Computed values

At the DFT (LDA) level, Ta2Ge (#139) shows a density of states within about 0.2 eV of the Fermi energy of 0.502 states/eV per atom and a Fermi-surface average of v_F of 5.269 10⁵ m/s. At the DFT-PBEsol level, In4BP2Sb3 (#160) shows a V/N of 27.4 Å³ per atom. According to DFT-r2SCAN, GaCoF6 (R-3) (remark: doubtful: two programs disagree under PBEsol) has a ⟨d_NN⟩ of 1.893 Å, a lattice parameter c of 13.20 Å and an average nearest-neighbor distance at the 6-coordinate Ga site of 1.890 Å. At the DFT-r2SCAN level, Al3Ti6C2N (#8) (+2.4% biaxial (010) strain at constant perpendicular cell length) shows a min. optical phonon freq. at Γ (imag. as negative) of 154.5 1/cm. According to SG4, Mg5CaP4 (#164) has a bulk modulus of 63 GPa. At the HISS level, InAlW2O8 (#8) shows a calculated electronic band gap of 2.56 eV. According to DFT-PBEsol, Zn2LaSrSb2 (#164) (remark: doubtful) has a c-axis unscreened plasma energy of 3.382 eV and an out-of-plane (c-axis) ρλ product of 18.58 10⁻¹⁶ Ω m². According to WC, ZnMgO2 (#160) (-1% (0001) biaxial strain) has a m_e* of 0.24 m0.